When Mo_Al at the Σ3 (112)[11̄0] STGB in L1₂ Al₃Sc (solute coverage 0.61 atoms/nm²) is calculated with PBEsol + Landauer transport (remark: the same calculation in r2SCAN missed its lab check on pure metals' clean boundaries; may not be converged), the change in specific resistance relative to the clean grain boundary is -0.020 fΩ m², the RA product is 1.71 fΩ m², the average probability of electron reflection is 49.1 % and the Landauer G/A is 0.2868 ×10¹⁵ S/m². When Ti substituting for Ni at the Σ3 (111)[11̄0] symmetric tilt grain boundary in CsCl-type NiAl (solute coverage 1.76 atoms/nm²) is calculated with PBEsol + Landauer transport (remark: the same calculation in r2SCAN missed its lab check on pure metals' clean boundaries; may not be converged), the change in specific resistance relative to the clean grain boundary is 0.611 fΩ m², the RA product is 1.29 fΩ m², the average probability of electron reflection is 58.3 % and the Landauer G/A is 0.4520 ×10¹⁵ S/m². We ran PBEsol + Landauer transport on Si at the Σ11 (332)[1-10] symmetric tilt grain boundary in bcc W (substituting for W, 1.06 solute atoms per nm²) (remark: the same calculation in r2SCAN missed its lab check on pure metals' clean boundaries; may not be converged) and found that its change in specific resistance relative to the clean grain boundary is -0.18 fΩ m², its RA product is 1.36 fΩ m², its average probability of electron reflection is 55.6 % and its Landauer G/A is 0.4103 ×10¹⁵ S/m². When the Ta-doped Σ5 (001) twist grain boundary of fcc Ir (Ir-site substitution, solute areal density 2.71 nm⁻²) is calculated with PBEsol + SOC + Landauer transport (remark: the same calculation in r2SCAN missed its lab check on pure metals' clean boundaries; may not be converged), the change in specific resistance relative to the clean grain boundary is 0.144 fΩ m², the RA product is 0.755 fΩ m², the average probability of electron reflection is 59.2 % and the Landauer G/A is 0.7841 ×10¹⁵ S/m². When oxygen at a Σ5 coincidence-site-lattice symmetric tilt boundary in fcc Al, (210) plane and [001] tilt axis (interstitial, 2.8 solute atoms/nm²) is calculated with r2SCAN + Landauer transport (remark: this method missed its lab check on pure metals' clean boundaries; may not be converged), the change in specific resistance relative to the clean grain boundary is 0.149 fΩ m², the RA product is 0.585 fΩ m², the average probability of electron reflection is 45.3 % and the Landauer G/A is 0.7732 ×10¹⁵ S/m². We ran PBEsol + Landauer transport on Cl at the symmetric tilt GB in hcp Ru with boundary plane (112̄4) and tilt axis [11̄00] (Ru-site substitution, solute areal density 3.1 nm⁻²) (remark: the same calculation in r2SCAN missed its lab check on pure metals' clean boundaries; may not be converged) and found that its change in specific resistance relative to the clean grain boundary is 0.136 fΩ m², its RA product is 0.878 fΩ m², its average probability of electron reflection is 60.6 % and its Landauer G/A is 0.6903 ×10¹⁵ S/m². When Ag at the Σ3 (111)[1-10] symmetric tilt grain boundary (coherent twin) in fcc Rh (substituting for Rh, 3.2 solute atoms per nm²) is calculated with LAK + Landauer transport (remark: the same calculation in r2SCAN missed its lab check on pure metals' clean boundaries; may not be converged), the change in specific resistance relative to the clean grain boundary is 0.129 fΩ m², the RA product is 0.196 fΩ m², the average probability of electron reflection is 30.5 % and the Landauer G/A is 1.555 ×10¹⁵ S/m². We ran PBEsol + Landauer transport on Mg solute at the Σ13(510)[001] symmetric tilt grain boundary of fcc Cu (Cu-site substitution, solute areal density 1.02 nm⁻²) (remark: the same calculation in r2SCAN missed its lab check on pure metals' clean boundaries; may not be converged) and found that its change in specific resistance relative to the clean grain boundary is 0.005 fΩ m², its RA product is 0.116 fΩ m², its average probability of electron reflection is 11.7 % and its Landauer G/A is 1.001 ×10¹⁵ S/m². We ran r2SCAN + Landauer transport on P on the Si site at the (111) twin boundary in MnP-type NiSi (solute coverage 0.88 atoms/nm²) (remark: this method missed its lab check on pure metals' clean boundaries; may not be converged) and found that its change in specific resistance relative to the clean grain boundary is -0.010 fΩ m², its RA product is 1.55 fΩ m², its average probability of electron reflection is 48.6 % and its Landauer G/A is 0.3146 ×10¹⁵ S/m². We ran LAK + Landauer transport on Mg solute at the Σ19(116)[11̄0] symmetric tilt GB in bcc Mo (Mo-site substitution, solute areal density 3.27 nm⁻²) (remark: the same calculation in r2SCAN missed its lab check on pure metals' clean boundaries; may not be converged) and found that its change in specific resistance relative to the clean grain boundary is -0.009 fΩ m², its RA product is 0.887 fΩ m², its average probability of electron reflection is 51.4 % and its Landauer G/A is 0.5797 ×10¹⁵ S/m². When Ta substituting for Al at the Σ3 (111)[1-10] symmetric tilt grain boundary in CsCl-type RuAl (6.49 solute atoms per nm²) is calculated with LAK + Landauer transport (remark: the same calculation in r2SCAN missed its lab check on pure metals' clean boundaries; the solute hardly binds there; the solute's site lies off the boundary plane; may not be converged), the change in specific resistance relative to the clean grain boundary is 0.71 fΩ m², the RA product is 2.24 fΩ m², the average probability of electron reflection is 75.7 % and the Landauer G/A is 0.3383 ×10¹⁵ S/m².